Simulation summary

formula, symmetry, case, theory, remark, result
rhombohedral PbSi4C5, R3m, -1.2% equibiaxial strain in (0001), PET-MAD-S 1.6 (machine-learned potential), -, strain energy 4.765 meV atom⁻¹; average in-plane stress (σxx + σyy)/2 (tensile > 0) -5.591 GPa
Nb2Mn4FeCo, P1, -, DFT-PBE, -, maximum local spin moment 2.770 μB
Ba2SrTi3O9, Pm, -1.2% biaxial strain in the (001) plane, B3LYP, -, calculated direct band gap 4.136 eV
orthorhombic LaZn2Si2, Imm2, -, PET-MAD-S 1.6 (machine-learned potential), -, V/N 18 Å³ per atom
tetragonal Co2NiAg, I4/mmm, -, PET-OMat-S (machine-learned potential), -, wavenumber of the lowest-lying optical phonon at the Brillouin zone centre (negative if imaginary) 126.2 cm⁻¹
CdZnF4, Cmmm, at 3 GPa, DFT-PBEsol, without LO-TO splitting, highest Γ-point phonon frequency 509 cm⁻¹
rhombohedral HgGaSn2O6, R3, -, SevenNet-0 (machine-learned potential), -, Hill shear modulus 41.94 GPa; Young's modulus E in the Hill approximation 112.3 GPa; stiffness matrix element C11 224.7 GPa; stiffness matrix element C12 120.2 GPa; stiffness matrix element C13 73.49 GPa; stiffness matrix element C33 130.0 GPa
rhombohedral Sr3Mn2O6, R-3c, -, PBE+U, -, enthalpy of formation -2.7 eV per atom
tetragonal Ca3Zr3In2C2, P-4m2, -, MACE-MPA-0 (machine-learned potential), -, enthalpy of formation -0.3 eV per atom
rhombohedral PbSb2O6, R3, -, r2SCAN+rVV10, -, Hill shear modulus 38.81 GPa; Young's modulus E in the Hill approximation 95.44 GPa; stiffness matrix element C11 90.35 GPa; stiffness matrix element C12 36.80 GPa; stiffness matrix element C13 27.30 GPa
Hf2TiS6, -, "sheet, +0.5% biaxial strain in its plane", vdW-DF, -, strain energy 0.583 meV atom⁻¹; mean in-plane stress (σxx + σyy)/2 (negative in compression) 0.479 N/m
monoclinic ordered Sn0.5Ge0.5Se0.25S0.25Te0.5, Pm, -1.5% equibiaxial strain in (001), rev-vdW-DF2, -, V/N 27 Å³ per atom
trigonal Ag2CuIn, P3m1, strained +2.25% in shear between [11-20] and [0001], rev-vdW-DF2, -, density of states within about 0.2 eV of the Fermi energy 0.297 states/eV per atom; mean Fermi speed 10.39 10⁵ m/s; strain energy 0.807 meV atom⁻¹; τ 0.634 GPa
monoclinic MnVO3, P2_1/c, -, DFT-r2SCAN, -, magnetic moment 0.0 μB per atom
monoclinic Au3Ag2Sn, C2/m, -2.4% equibiaxial strain in (001), DFT-PBEsol, doubtful, strain energy 16.93 meV atom⁻¹
PbZr3O4F6, Fm-3m, at 8 GPa, DFT-r2SCAN, -, wavenumber of the lowest-lying optical phonon at the Brillouin zone centre (negative if imaginary) 67.04 cm⁻¹
Sr2SnZrO6, Amm2, at 4 GPa, HSE06@PBE, -, calculated direct band gap 4.688 eV
trigonal Na2SO, P31m, -, DFT-PBE, -, cell length a 7.176 angstrom; cell parameter along the c axis 4.841 angstrom; crystal density 2.170 g/cm3; average nearest-neighbor distance ⟨dNN⟩ 2.056 angstrom
monoclinic MgSnGe2N4, Cm, -, DFT-PBEsol, -, electron band mass 0.56 m0
GeSi11C2, R3m, -1.2% biaxial strain in the (0001) plane, TPSS, -, calculated band gap 0.0 eV
hexagonal NaNi3C, P6/mmm, -, DFT-PBE, -, maximum local spin moment 0.000 μB
monoclinic Ti2NbN3, C2/m, -3% equibiaxial strain in (001), DFT-PBE, -, density of states within about 0.4 eV of the Fermi energy 0.420 states/eV per atom
orthorhombic LuGaYN3, Imm2, -, r2SCAN+rVV10, -, calculated direct band gap 2.196 eV
hexagonal Mo2VReS8, P-6m2, +2% equibiaxial strain in (0001), PBE+D3(BJ), -, V/N 18 Å³ per atom